clean W(110), tris(dimethylamino)silane adsorbed on a full inhibitor layer of (dimethylamino)trimethylsilane (bound by SiMe3(NMe2) → SiC5H14N* + ½ H2; 2.0 per nm²), 1.48 nm² supercell; r2SCAN+rVV10 (remark: not checked against measurements); molecular adsorption energy (negative if bound) -0.62 eV
amorphous SiO2 with 4.1 OH per nm², MoOCl4 adsorbed on a full inhibitor layer of trimethoxy(propyl)silane (bound by Si(nPr)(OMe)3 + H* → SiC5H13O2* + CH4O; 2.8 per nm²), 1.45 nm² cell; optB88-vdW//r2SCAN+rVV10 (remark: not checked against measurements; one patch of a glass that a learned potential made; the slab has a lower form); molecular adsorption energy (negative if bound) -0.67 eV